DFT results

formula; space group; case; functional; remark; result; observed
V1 W2; I4/mmm; -; rev-vdW-DF2; -; calculated energy gap 0.00 eV; -
Be1 Ge1 N2; I-42d; +1.6% biaxial strain in the (100) plane, other dimensions held; DFT (r2SCAN); -; "⟨d_NN⟩ 1.817 Å; distance from beryllium to the closest atom in its first coordination shell 1.797 Å; maximum first-shell bond length around beryllium 1.799 Å"; -
S2 Se1 Te1 Ti2; P3m1; on the lattice of Hf2S2SeTe; rVV10; -; lowest ω_opt(Γ) (< 0 if imaginary) -101.2 cm-1; -
Ga1 Sb1 Se1; Pm; -; DFT-LDA; -; average volume per atom 28.0 Å³/atom; -
Cd1 Hg1 Te4 Zn2; P-4m2; -; DFT (r2SCAN); -; E_f -0.46 eV per atom; -
As4 Os1 Ru1; P2/m; -; PET-MAD-S 1.6 (machine-learned potential); -; "lowest ω_opt(Γ) (< 0 if imaginary) 131.2 cm-1; lattice thermal conductivity (κ_xx + κ_yy + κ_zz)/3 at 300 K 24.81 W/(m K); mean phonon thermal conductivity κ_ph at 300 K, excluding phonon-isotope scattering 25.95 W/(m K)"; -
Cd4Hg2Se4TeS; Cm; -; DFT (r2SCAN); -; "frequency of the highest optical mode at Γ in the computed cell 253.9 cm-1; Cd₂HgSe₂Te–Cd₂HgSe₂S mixing energy (Cm endmembers as reference) 4.341 meV atom⁻¹"; -
Li1 Nb1 Pt1 Zn1; F-43m; -; rSCAN; -; m_e* 0.22 mₑ; -
PbCd2S3; Imm2; +1.5% uniaxial strain along [001]; DFT (r2SCAN); -; "lowest ω_opt(Γ) (< 0 if imaginary) 25.83 cm-1; one-third of the trace of the high-frequency dielectric tensor 5.824; polarization-averaged long-wavelength refractive index 2.413"; -
Cu3 Ta1 Ti4; P4/mmm; -; AM05; -; mean density of states in a window of roughly ±0.2 eV centred on E_F 1.287 states/eV per atom; -
K2 O4 Rb1 Re1; I-4; at 5 GPa; SevenNet-0 (machine-learned potential); -; average volume per atom 18.2 Å³/atom; -
PbO2; I41/amd; -3% biaxial strain in the (100) plane; DFT (r2SCAN); -; calculated energy gap 0.43 eV; unstrained PbO2 (β, P42/mnm): optical gap 1.7 eV
Eu2CuZn; R3m; -; PET-OMat-S (machine-learned potential); doubtful: it includes the strain energy of another functional's geometry; E_f -0.19 eV per atom; -
RuAl; P4/mmm; -; DFT (PBEsol); -; "mean density of states in a window of roughly ±0.2 eV centred on E_F 0.781 states/eV per atom; mean magnitude of the group velocity on the Fermi surface 5.606 10⁵ m/s; direction-averaged ω_p 7.892 eV; direction-averaged ρλ 5.533 10⁻¹⁶ Ω m²; ab-plane unscreened plasma frequency 7.868 eV; Drude plasma frequency for light polarized along c 7.857 eV"; -
Tl2HgSiSe4; I-42m; +3.6% shear strain between [110] and [001]; hybrid DFT (HSE06); -; lowest ω_opt(Γ) (< 0 if imaginary) 14.91 cm-1; -
PbMgC2O6; R-3; -; PET-OMat-S (machine-learned potential); -; incompressibility 81 GPa; -
ZrVAl2; P4/mmm; -; DFT (PBEsol); -; calculated energy gap 0.00 eV; -
LaNiZnGe2; I-4m2; -; AM05; -; average volume per atom 17.7 Å³/atom; -
HfCrSi2C4; P3m1; -; MACE-MPA-0 (machine-learned potential); doubtful: the cell is unstable against strain in DFT; incompressibility 158 GPa; -
Lu5TlWO12; P1; -; DFT (PBEsol); -; E_f -2.98 eV per atom; -
Mn1 Na2 S1 Sn1 Te3; Cm; -; DFT (PBEsol); -; incompressibility 23 GPa; -
SrAgSCl; P4/nmm; +2.4% uniaxial strain along [001]; hybrid DFT (HSE06); -; calculated E_g^dir 2.110 eV; -
Al1 Ga1 N5 Sc3; R3m; +3% uniaxial strain along [0001]; hybrid DFT (HSE06); -; calculated energy gap 3.25 eV; -
Ga2 O1 Sc6; Fm-3m; -; DFT (PBEsol); -; incompressibility 87 GPa; -
Mg1 O2 Sr1; P4/nmm; -; DFT (PBEsol); -; static ε_r 23.0; -
Ba1 Cu3 O4; Cmmm; +3% biaxial strain in the (010) plane, other dimensions held; hybrid DFT (HSE06); doubtful; highest spin moment of any atom 0.650 μB; -
S1 Se1 Zn2; P3m1; -; BEEF-vdW; -; structural energy difference relative to the R3m form 4.47 meV atom⁻¹; -
Na1 Rb1 Se1; P4/nmm; -; vdW-DF-cx; -; m_e* 0.25 mₑ; -
Au2 Cu1 Zn1; P4/mmm; -; DFT-LDA; -; E_f -0.16 eV per atom; -
La2 Mg1 O1 Y1; P4/mmm; -; vdW-DF-cx; -; mean density of states in a window of roughly ±0.2 eV centred on E_F 0.846 states/eV per atom; -
Zn7S3Te4; Imm2; -; MACE-MPA-0 (machine-learned potential); without LO-TO splitting; maximum zone-center phonon frequency (no LO-TO splitting) 284 cm-1; -
Pb2Ge2SeSTe2; Pm; -; PET-MAD-S 1.6 (machine-learned potential); doubtful: the cells may differ in a second way, such as a distortion that only some of them made, so their differences needn't come from the stated change; average volume per atom 29.4 Å³/atom; -